{"formula": "the reaction O2* → 2 O* on Rh(211) precovered with 1.7 hfac per nm²", "case": "1.78 nm² cell, hfac: hexafluoroacetylacetonate", "xc": "rev-vdW-DF2", "remark": "this method missed its lab check on clean surfaces' barriers; the layer has a lower arrangement that the search missed; the search may have missed a lower arrangement of the layer; any barrier to entering the layer is left out", "energy of the activated complex relative to the reactant in the gas phase [eV]": -1.80}
{"formula": "reaction Ni(dmap)2* → Ni(CH3N(CH3)CH2C(CH3)O)(dmap)* + H* on Ni/Si-terminated NiSi(111) precovered with 3.9 I per nm²", "case": "1.54 nm² cell, dmap: 1-dimethylamino-2-propoxide", "xc": "RPBE//rev-vdW-DF2", "remark": "the saddle has no imaginary mode on a rigid slab; any barrier to entering the layer is left out", "energy of the activated complex relative to the reactant in the gas phase [eV]": 1.25}
{"formula": "the reaction HCOOH* → CHOH* + O* on Mo(321) precovered with 6.3 Br per nm²", "case": "1.11 nm² cell", "xc": "optB88-vdW//rev-vdW-DF2", "remark": "the same calculation in rev-vdW-DF2 missed its lab check on clean surfaces' barriers; any barrier to entering the layer is left out", "energy of the activated complex relative to the reactant in the gas phase [eV]": -0.47}
{"formula": "the reaction (CH3)2NNH2* → CH3N(CH2)NH2* + H* on Ru(0001) precovered with 2.5 acac per nm²", "case": "1.59 nm² cell, acac: acetylacetonate", "xc": "RPBE//rev-vdW-DF2", "remark": "any barrier to entering the layer is left out", "energy of the activated complex relative to the reactant in the gas phase [eV]": 0.80}
{"formula": "bond cleavage in CH3CH(CH3)OH* yielding CH3CH(CH2)OH* and H* on the (111) facet of Ir after preadsorption of 1.9 C5H4Et per nm²", "case": "1.61 nm² surface supercell", "xc": "r²SCAN+rVV10//rev-vdW-DF2", "remark": "the same calculation in rev-vdW-DF2 missed its lab check on clean surfaces' barriers; any barrier to entering the layer is left out", "energy of the activated complex relative to the reactant in the gas phase [eV]": -0.08}
{"formula": "the reaction CH3CHCH2* → CH2CHCH2* + H* on Si-terminated IrSi(011) (axes b < a < c) precovered with 5.1 Cl per nm²", "case": "1.57 nm² cell", "xc": "r²SCAN+rVV10//rev-vdW-DF2", "remark": "the same calculation in rev-vdW-DF2 missed its lab check on clean surfaces' barriers; the layer rearranges into a higher form than its reference, and a lower one may exist; any barrier to entering the layer is left out", "energy of the activated complex relative to the reactant in the gas phase [eV]": -0.21}
{"formula": "reaction AlH3(N(CH3)3)* → AlH3* + N(CH3)3* on Al-terminated γ-TiAl(110) precovered with 8.8 CH3 per nm²", "case": "1.37 nm² surface supercell", "xc": "RPBE//rev-vdW-DF2", "remark": "the surface itself rearranges; counts from the reactant's rearranged layer; the search may have missed a lower arrangement of the layer; may include a further rebuilding of the surface; the layer is metastable; only an estimate, as no saddle converged", "energy of the activated complex relative to the reactant in the gas phase [eV]": 0.01, "change in transition-state energy from the clean surface, with both energies relative to the gas [eV]": 0.22}
{"formula": "reaction Cu(P(CH3)3)(acac)* → Cu(P(CH3)3)* + acac* on Al-terminated θ-CuAl2(001) precovered with 15.9 Al per nm²", "case": "1.83 nm² cell, acac: acetylacetonate", "xc": "optB88-vdW//rev-vdW-DF2", "remark": "the same calculation in rev-vdW-DF2 missed its lab check on clean surfaces' barriers; the saddle has no imaginary mode on a rigid slab", "energy of the activated complex relative to the reactant in the gas phase [eV]": -2.95}
{"formula": "the reaction SiHCl3* → SiHCl2* + Cl* on Ni-terminated δ-Ni2Si(100) (axes b < a < c) precovered with 5.7 CO per nm²", "case": "1.05 nm² cell", "xc": "RPBE//rev-vdW-DF2", "remark": "the saddle has no imaginary mode on a rigid slab; the layer rearranges into a higher form than its reference, and a lower one may exist; the barrier may be too low, as DFT didn't follow the whole path", "energy of the activated complex relative to the reactant in the gas phase [eV]": 1.49, "change in transition-state energy from the clean surface, with both energies relative to the gas [eV]": 1.81}
{"formula": "reaction SiCl4* → SiCl3* + Cl* on Si-terminated PtSi(011) (axes b < a < c) precovered with 5.7 Cl per nm²", "case": "1.58 nm² surface supercell", "xc": "r²SCAN+rVV10//rev-vdW-DF2", "remark": "the same calculation in rev-vdW-DF2 missed its lab check on clean surfaces' barriers; the barrier may be too high, as the path starts above the reactants' lowest state; the saddle has no imaginary mode on a rigid slab; the layer rearranges into a higher form than its reference, and a lower one may exist", "energy of the activated complex relative to the reactant in the gas phase [eV]": 1.95, "change in transition-state energy from the clean surface, with both energies relative to the gas [eV]": 1.84}
{"formula": "reaction Ti(N(CH3)2)3(Cp)* → Ti(N(CH3)2)3* + (Cp)* on Si-terminated C54-TiSi2(111) precovered with 2.8 (Cp) per nm²", "case": "1.82 nm² surface supercell", "xc": "RPBE//rev-vdW-DF2", "energy of the activated complex relative to the reactant in the gas phase [eV]": 4.58}
{"formula": "bond scission in Si3H8* to give SiH3SiH2* and SiH3* on Si-terminated NbSi2(10-12) with a pre-existing Cl adlayer of 9.1 atoms per nm²", "case": "1.53 nm² surface supercell", "xc": "optB88-vdW//rev-vdW-DF2", "remark": "the same calculation in rev-vdW-DF2 missed its lab check on clean surfaces' barriers; the layer has a lower arrangement that the search missed; the surface itself rearranges; the layer rearranges into a higher form than its reference, and a lower one may exist; the search may have missed a lower arrangement of the layer; may include a further rebuilding of the surface; getting through the layer probably has a higher barrier; only an estimate, as no saddle converged", "energy of the activated complex relative to the reactant in the gas phase [eV]": 1.25}
{"formula": "I transfer to the surface (SiH2I2* → SiH2I* + I*) on the Si-terminated (112) slab of tetragonal MoSi2 with a preadsorbed Br layer of 6.5 atoms nm⁻²", "case": "1.24 nm² surface supercell", "xc": "rev-vdW-DF2", "remark": "this method missed its lab check on clean surfaces' barriers; the layer has a lower arrangement that the search missed; the barrier may be too high, as the path starts above the reactants' lowest state; the surface itself rearranges; the layer rearranges into a higher form than its reference, and a lower one may exist", "energy of the activated complex relative to the reactant in the gas phase [eV]": 1.66}
{"formula": "the reaction Al(CH3CH(CH2)CH3)3* → Al(CH3CH(CH2)CH3)2* + CH3CH(CH2)CH3* on Al-terminated RuAl(100) precovered with 1.9 CH3CH(CH2)CH3 per nm²", "case": "1.61 nm² cell", "xc": "optB88-vdW//rev-vdW-DF2", "remark": "the same calculation in rev-vdW-DF2 missed its lab check on clean surfaces' barriers; any barrier to entering the layer is left out", "energy of the activated complex relative to the reactant in the gas phase [eV]": -1.20}
{"formula": "the reaction MoO2Br2* → MoO2Br* + Br* on Si-terminated Mo3Si(110) precovered with 7.4 CH3 per nm²", "case": "1.35 nm² cell", "xc": "RPBE//rev-vdW-DF2", "remark": "the layer has a lower arrangement that the search missed; the surface itself rearranges; the layer rearranges into a higher form than its reference, and a lower one may exist", "energy of the activated complex relative to the reactant in the gas phase [eV]": 3.43, "change in transition-state energy from the clean surface, with both energies relative to the gas [eV]": 4.50}
{"formula": "splitting of surface-bound TaF5 into adsorbed TaF4 and one fluorine adatom on the silicon-terminated (10-12) face of TaSi2 precovered with 7.9 chlorine atoms per square nanometer", "case": "1.53 nm² surface supercell", "xc": "RPBE//rev-vdW-DF2", "remark": "the surface itself rearranges; counts from the reactant's rearranged layer; the top may be too high, as its layer is in a higher form than the reactant's; may include a further rebuilding of the surface", "energy of the activated complex relative to the reactant in the gas phase [eV]": 2.85}